We ran MACE-MPA-0 (machine-learned potential) on Fe_Ga (site 1 of 2) in trigonal Ga₂AlP₃ (P3m1) (substitution level 1/8) and found that its substitutional energy is 1.4 eV.

We ran DFT-r2SCAN on O substituting for Cl (site 2 of 5) in Sc7Cl10 (C2/m) (1 in 20) (remark: doubtful: it includes the strain energy of another functional's geometry) and found that its substitutional energy is -2.4 eV.

When N_O in cubic PbSiO₃ (Pm3̄m) (substitution level 1/24) is calculated with PBE+D3(BJ) (remark: doubtful: it includes the strain energy of another functional's geometry), the substitutional energy is 4.1 eV.

When Ge substituting for Al (next to 8 Al and 4 Mo) in NbMoAl6 (P4/mmm) (1 in 24) is calculated with PW91 (remark: doubtful: it includes the strain energy of another functional's geometry), the substitutional energy is 0.9 eV.

When B substituting for C in HfTaC2 (R-3m) (1 in 14) is calculated with DFT-PBE, the substitutional energy is 0.5 eV.

We ran DFT-PBE on Ga substituting for Al in α-Al2O3 (R-3c) (1 in 16) and found that its substitutional energy is 3.2 eV.

When Cu substituting for Li in LiHg3 (P63/mmc) (under +1.2% of biaxial strain in the (0001) plane, 1 in 6) is calculated with DFT-r2SCAN (remark: doubtful: it includes the strain energy of another functional's geometry), the substitutional energy is 1.7 eV.

When C_N (site 2 of 2) in beta-Si₃N₄ (substitution level 1/16) is calculated with DFT (LDA) (remark: doubtful: it includes the strain energy of another functional's geometry), the substitutional energy is 4.4 eV.

We ran vdW-DF-C09 on As substituting for Ge (site 2 of 2) in R8 Ge (R-3) (1 in 32) (remark: doubtful: it includes the strain energy of another functional's geometry) and found that its substitutional energy is 0.2 eV.

When P_O (6-fold site) in hexagonal La₂O₃ ((0001)-oriented, in-plane biaxial strain of +1.5%, 1 of 18 sites doped) is calculated with SevenNet-0 (machine-learned potential), the substitutional energy is 4.9 eV.

We ran PET-OMat-S (machine-learned potential) on Sb_Si (5-fold site) in tetragonal LaRhSi₃ (I4mm) (substitution level 1/15) and found that its substitutional energy is 0.6 eV.

When Si_Sb in rhombohedral SbI₃ ((0001)-oriented, in-plane biaxial strain of -0.5%, 1 of 8 sites doped) is calculated with PBE+D3(BJ), the substitutional energy is 1.0 eV.